Simulation summary

DFT-HSE06 predicts that a Zr2NiSi2(0 1 0) slab (C2/m) (5.8 Å film) has a work function Φ of 4.1 eV.
DFT-r2SCAN predicts that Ca2ZnNAs (P4/mmm) has an electronic density of states near the Fermi level (within about 0.4 eV) of 0.090 states/eV per atom.
DFT-r2SCAN gives a Mg5Rh6Cu(0 0 1) slab (Immm) (13.0 Å film) an electronic density of states near the Fermi level (within about 0.2 eV) of 0.990 states/eV per atom.
PBEsol+D3(BJ) gives BaCuAgO2 (C2/c) a theoretical band gap of 1.8 eV.
vdW-DF-C09 predicts that the V_In[0] defect (next to 4 As) in ordered InAs0.8Sb0.2 (Cm) (30-atom cell, from the pure elements) (remark: doubtful: it includes the strain energy of another functional's geometry) has a formation energy of 2.9 eV.
PBEsol+DMFT gives a neutral Sr interstitial in SrNi4SbAs2 (P4/mmm) (32-atom cell) a long-time d-shell moment in the paramagnet (maximum over sites) of 0.143 μ_B and a largest instantaneous d-shell moment m_inst of 0.986 μ_B.
DFT-PBEsol gives a HfNi2Si2(1 0 0) slab (P4/nmm) (5.5 Å film) a surface energy per unit area of 2.3 J/m^2.
DFT (LDA) gives the Cl_i[0] defect in LiZnCl3 (C2/m) (30-atom cell) (remark: doubtful) a net spin magnetic moment per cell of 1 μ_B and a largest single-site spin moment (m_max) of 0.405 μ_B.
DFT-r2SCAN predicts that a CsCrSe2(11-20) slab (R-3m) (9.6 Å film) has a largest single-site spin moment (m_max) of 3.204 μ_B.
DFT-r2SCAN gives the In_Hg defect in KHgC2N2I (Cmcm) (1 in 6) a theoretical widest DOS gap near the Fermi level EF of 2.323 eV and a theoretical E_LUMO − E_HOMO of 0.000 eV.
DFT (LDA) predicts that the Bi_Ti defect in TiAu4 (C2/m) (1 in 6) has an electronic density of states near the Fermi level (within about 0.4 eV) of 0.580 states/eV per atom.
r²SCAN+rVV10 gives Co substituting for Ni in Mo3Ni (Pm-3n) (1 in 8) a substitution energy of 0.4 eV.